First-principles data

## amorphous InGaZnO4 (cooled at 3 K/ps), In atom (neighbours O at 2.10, 2.11, 2.15, 2.18, 2.19 and 2.26 Å; nearest metal Ga at 2.98 Å), defect-free, quenched sample 7
r2SCAN ΔSCF results
remark: not checked against measurements; a learned potential made the glass
core-level In 3d binding-energy shift (relative to its element's mean in the defect-free film): -0.62 eV